Cu6Al(11-20) surface in R-3m, rhombohedral (slab thickness = 3.9 Å) was studied in HSE06 hybrid DFT, where its density of states N(E) averaged over approximately EF ± 0.2 eV equals 0.290 states/eV per atom.
Within vdW-DF-cx, the (110) surface of rock-salt InAs in Fm-3m (12.0 Å film) is found to have a density of states N(E) averaged over approximately EF ± 0.2 eV of 0.561 states/eV per atom.
Within BEEF-vdW, PdAuIn2(110) surface in P4/mmm, tetragonal (slab thickness = 9.4 Å) is found to have a density of states N(E) averaged over approximately EF ± 0.2 eV of 0.403 states/eV per atom.
The (11-20) surface of Pt3CuAl6 in P3m1 (6.3 Å film) was studied in optB88-vdW (remark: doubtful), where its density of states N(E) averaged over approximately EF ± 0.2 eV equals 0.384 states/eV per atom.
Within DFT-LDA, TiAlV2C4 in C2/m, monoclinic is found to have a density of states N(E) averaged over approximately EF ± 0.2 eV of 0.311 states/eV per atom.
Within HISS, CsCl-type CaPd(110) surface (slab thickness = 7.4 Å) (remark: doubtful) is found to have a density of states N(E) averaged over approximately EF ± 0.2 eV of 0.363 states/eV per atom.
Within TM, Pd3Se(110) surface in I-4, tetragonal (slab thickness = 14.3 Å) is found to have a density of states N(E) averaged over approximately EF ± 0.2 eV of 0.504 states/eV per atom.
CoTi2Se4(110) surface in C2/m, monoclinic (slab thickness = 10.0 Å) was studied in vdW-DF-cx, where its density of states N(E) averaged over approximately EF ± 0.2 eV equals 0.590 states/eV per atom, its near-EF spin polarization equals -18.39 % and its largest atomic spin magnetic moment equals 0.766 Bohr magnetons.
A (100)-oriented slab of Rh2Ge (thickness ~11 Å, Ir replacing the outermost Rh atoms) was studied in optB86b-vdW, where its density of states N(E) averaged over approximately EF ± 0.2 eV equals 0.893 states/eV per atom.
Fe2Co3Pt4 in C2/m was studied in PBEsol+SOC, where its density of states N(E) averaged over approximately EF ± 0.2 eV equals 0.966 states/eV per atom, its largest atomic spin magnetic moment equals 2.854 Bohr magnetons and its largest absolute orbital contribution to an atom's magnetic moment equals 0.070 Bohr magnetons.
Within HSE06 hybrid DFT, a (100)-oriented slab of tin arsenide (SnAs) (thickness ~8 Å, Ga replacing the outermost Sn atoms) (remark: doubtful) is found to have a density of states N(E) averaged over approximately EF ± 0.2 eV of 0.274 states/eV per atom.
Within HISS, the (0001) surface of Pt2Te in P63/mmc (17.4 Å film) is found to have a density of states N(E) averaged over approximately EF ± 0.2 eV of 0.240 states/eV per atom.